Calculations on CaZrTeO6 (P312) (compare: mixture) with PBEsol against the same mixture yield an energy in PBEsol above the mixture of its competing phases of 48 meV per atom.

Calculations on Ru2As (No. 62) (compare: mixture) with PBEsol against the same mixture yield an energy in PBEsol above the mixture of its competing phases of 119 meV per atom.

Calculations on NaLi2Cl3 (P42/mnm) (compare: mixture) with PBEsol against the same mixture yield an energy in PBEsol above the mixture of its competing phases of 50 meV per atom.

With PBEsol against the same mixture, we obtain for Cu2MnO4 (No. 74) (compare: mixture) an energy in PBEsol above the mixture of its competing phases of 27 meV per atom.

With PBEsol against the same mixture, we obtain for K8Li8Cd3S11 (I-4m2) (compare: mixture) an energy in PBEsol above the mixture of its competing phases of 37 meV per atom.

Calculations on OsGe4P4 (No. 1) (compare: mixture) with PBEsol against the same mixture yield an energy in PBEsol above the mixture of its competing phases of 44 meV per atom.

With PBEsol against the same mixture, we obtain for kotulskite (palladium monotelluride) (compare: mixture) an energy in PBEsol above the mixture of its competing phases of 2 meV per atom.

With PBEsol against the same mixture, we obtain for solid hydrogen peroxide (H2O2) (compare: mixture) an energy in PBEsol above the mixture of its competing phases of 240 meV per atom.

Calculations on CuNiO(PO4) (No. 12) (compare: mixture) with PBEsol against the same mixture yield an energy in PBEsol above the mixture of its competing phases of 18 meV per atom.

With PBEsol against the same mixture, we obtain for BaLu2ZnO5 (Pnma) (compare: mixture) an energy in PBEsol above the mixture of its competing phases of 3 meV per atom.

With PBEsol against the same mixture, we obtain for PdP3 (Im-3) (compare: mixture) an energy in PBEsol above the mixture of its competing phases of 22 meV per atom.

With PBEsol against the same mixture, we obtain for Dy3TiBi5 (No. 193) (compare: mixture) an energy in PBEsol above the mixture of its competing phases of 15 meV per atom.

With PBEsol against the same mixture, we obtain for Sr2Hf2Ta2O11 (P-1) (compare: mixture) an energy in PBEsol above the mixture of its competing phases of 25 meV per atom.

Calculations on cesium strontium bromide (No. 62) (compare: mixture) with PBEsol against the same mixture yield an energy in PBEsol above the mixture of its competing phases of 4 meV per atom.

Calculations on Ir3Si (No. 140) (compare: mixture) with PBEsol against the same mixture yield an energy in PBEsol above the mixture of its competing phases of -2 meV per atom.

With PBEsol against the same mixture, we obtain for BaZn2 (No. 74) (compare: mixture) an energy in PBEsol above the mixture of its competing phases of 12 meV per atom.

With PBEsol against the same mixture, we obtain for TiVC2 (No. 141) (compare: mixture) an energy in PBEsol above the mixture of its competing phases of 33 meV per atom.

Calculations on TaFeAs (No. 62) (compare: mixture) with PBEsol against the same mixture yield an energy in PBEsol above the mixture of its competing phases of -75 meV per atom.

Calculations on TiTa8Te (No. 129) (compare: mixture) with PBEsol against the same mixture yield an energy in PBEsol above the mixture of its competing phases of 14 meV per atom.

With PBEsol against the same mixture, we obtain for CuPdPtS3 (No. 44) (compare: mixture) an energy in PBEsol above the mixture of its competing phases of 28 meV per atom.

Calculations on brucite-type ferrous hydroxide (compare: mixture) with PBEsol against the same mixture yield an energy in PBEsol above the mixture of its competing phases of 205 meV per atom.

Calculations on rhombohedral perovskite lanthanum gallate (compare: mixture) with PBEsol against the same mixture yield an energy in PBEsol above the mixture of its competing phases of -11 meV per atom.

Calculations on Sr2Ac6O11 (No. 166) (compare: mixture) with PBEsol against the same mixture yield an energy in PBEsol above the mixture of its competing phases of 40 meV per atom.

Calculations on Li5DyS4 (R-3m) (compare: mixture) with PBEsol against the same mixture yield an energy in PBEsol above the mixture of its competing phases of 47 meV per atom.

With PBEsol against the same mixture, we obtain for RbScSiO4 (No. 82) (compare: mixture) an energy in PBEsol above the mixture of its competing phases of 27 meV per atom.